Compound & Symmetry & Method & Result \\
\hline
C$_{5}$H$_{12}$Br$_{3}$Cu$_{2}$N & No. 2 & r²SCAN+rVV10 & DOS effective mass m$_{d}$* of the conduction band 0.77 mₑ; electron effective density of states (Nc) at room temperature 1.7e+19 cm⁻³; gap to the next-higher conduction band 1.18 eV; effective mass of holes 15 mₑ; DOS effective mass m*$_{DOS}$ (holes) 12 mₑ; effective valence band density of states (300 K) 1e+21 cm⁻³ \\
Y6Au5Zn & Cmmm & r2SCAN & shortest Y–Au distance 2.98 Å; shortest Y–Zn distance 3.11 Å \\
MgPtGa$_{4}$ & No. 63 & r2SCAN & electric field gradient V$_{zz}$ at Mg 2.26 ×10²¹ V/m²; EFG asymmetry (Mg) 0.49; magnitude of C$_{Q}$(Mg) 10.9 MHz; highest nuclear quadrupole resonance frequency of magnesium 3.13 MHz \\
MoMn$_{2}$P & No. 63 & r2SCAN & resistivity–mean free path product along the worst axis 53.1 ×10⁻¹⁶ Ω m² \\